- CdCr$_2$GeO$_6$ (No. 146), at the lattice parameters of CdCr$_2$SnO$_6$: DFT (r2SCAN) shear modulus (Hill average) 83.76 GPa, Young's modulus (Hill average) 213.2 GPa, elastic constant C11 288.9 GPa, elastic constant C12 118.1 GPa, elastic constant C13 88.38 GPa, elastic constant C33 250.2 GPa
- LaZnNb2O7Cl (P4/mmm): PET-OMat-S (machine-learned potential) shear modulus (Hill average) 47.94 GPa, Young's modulus (Hill average) 128.7 GPa, elastic constant C11 237.4 GPa, elastic constant C12 38.30 GPa, elastic constant C13 108.5 GPa, elastic constant C33 264.8 GPa
- Ca$_2$Cd$_3$Ga$_4$Ni (No. 115): MACE-MPA-0 (machine-learned potential) shear modulus (Hill average) 8.58 GPa, Young's modulus (Hill average) 24.23 GPa, elastic constant C11 58.86 GPa, elastic constant C12 33.42 GPa, elastic constant C13 41.06 GPa, elastic constant C33 71.79 GPa
- PbSe$_2$Sn$_2$Te (No. 36): PET-OMat-S (machine-learned potential) shear modulus (Hill average) 12.00 GPa, Young's modulus (Hill average) 30.99 GPa, Poisson's ratio (Hill average) 0.292, longitudinal speed of sound in a polycrystal 2.533 km/s, transverse speed of sound in a polycrystal 1.374 km/s, elastic Debye temperature 144.1 K
- BFe$_2$Pd (No. 63): PET-OMat-S (machine-learned potential) shear modulus (Hill average) 74.87 GPa, Young's modulus (Hill average) 197.3 GPa, Poisson's ratio (Hill average) 0.318, longitudinal speed of sound in a polycrystal 5.655 km/s, transverse speed of sound in a polycrystal 2.924 km/s, elastic Debye temperature 440.2 K
- Al$_2$Ni$_3$Rh$_3$ (No. 47): MACE-MPA-0 (machine-learned potential) shear modulus (Hill average) 58.54 GPa, Young's modulus (Hill average) 159.7 GPa, Poisson's ratio (Hill average) 0.364, longitudinal speed of sound in a polycrystal 5.566 km/s, transverse speed of sound in a polycrystal 2.576 km/s, elastic Debye temperature 370.5 K
- ordered Hf$_{0.25}$Zr$_{0.75}$P (No. 187): PET-OMAD-S (machine-learned potential) shear modulus (Hill average) 73.51 GPa, Young's modulus (Hill average) 187.4 GPa, highest zone-centre vibration of the computed cell 387.4 cm⁻¹, energy relative to the P3m1 order -0.171 meV/atom, Poisson's ratio (Hill average) 0.275, longitudinal speed of sound in a polycrystal 5.966 km/s
- Ru4Cu (I4/m): MACE-MPA-0 (machine-learned potential) shear modulus (Hill average) 129.3 GPa, Young's modulus (Hill average) 334.5 GPa, elastic constant C11 411.7 GPa, elastic constant C12 193.6 GPa, elastic constant C13 208.1 GPa, elastic constant C33 385.7 GPa
- GeRh$_8$ (No. 139): PET-MAD-S 1.6 (machine-learned potential) shear modulus (Hill average) 97.11 GPa, Young's modulus (Hill average) 255.1 GPa, elastic constant C11 386.6 GPa, elastic constant C12 114.4 GPa, elastic constant C13 183.4 GPa, elastic constant C33 315.7 GPa
- Ir2Ga2Ge (P-3m1): MACE-MPA-0 (machine-learned potential) (remark: doubtful: it relaxed to a cell whose proportions differ from the given one's by over 8%) shear modulus (Hill average) 52.04 GPa, Young's modulus (Hill average) 141.8 GPa, elastic constant C11 236.8 GPa, elastic constant C12 132.3 GPa, elastic constant C13 145.8 GPa, elastic constant C33 229.9 GPa
- ordered Ga$_{0.4}$Al$_{0.6}$P$_{0.2}$As$_{0.8}$ (No. 44): MACE-MPA-0 (machine-learned potential) shear modulus (Hill average) 36.63 GPa, Young's modulus (Hill average) 95.17 GPa, Poisson's ratio (Hill average) 0.299, Vickers hardness (empirical estimate) 5.531 GPa, longitudinal speed of sound in a polycrystal 5.661 km/s, transverse speed of sound in a polycrystal 3.031 km/s
- ordered TiNBr$_{0.5}$I$_{0.5}$ (No. 25): r2SCAN+D3(BJ) shear modulus (Hill average) 34.55 GPa, Young's modulus (Hill average) 83.88 GPa, Poisson's ratio (Hill average) 0.214
- Al$_4$As$_3$GaN$_2$ (No. 119): DFT (PBEsol) shear modulus (Hill average) 51.00 GPa, Young's modulus (Hill average) 131.3 GPa, elastic constant C11 182.7 GPa, elastic constant C12 61.21 GPa, elastic constant C13 76.78 GPa
- SrPbTeO6 (P312), on the lattice of SrSnTeO6: DFT (r2SCAN) shear modulus (Hill average) 41.55 GPa, Young's modulus (Hill average) 111.1 GPa, elastic constant C11 222.9 GPa, elastic constant C12 138.0 GPa, elastic constant C13 72.25 GPa
- CdHgS$_3$Zn (No. 156): Stillinger-Weber (force field) shear modulus (Hill average) 33.75 GPa, Young's modulus (Hill average) 88.48 GPa, elastic constant C11 127.9 GPa, elastic constant C12 53.28 GPa, elastic constant C13 51.95 GPa, elastic constant C33 131.0 GPa
- TlSe-type InS$_2$Tl: PET-OMAD-S (machine-learned potential) shear modulus (Hill average) 13.80 GPa, Young's modulus (Hill average) 36.03 GPa, elastic constant C11 49.63 GPa, elastic constant C12 15.30 GPa, elastic constant C13 16.09 GPa, elastic constant C33 94.76 GPa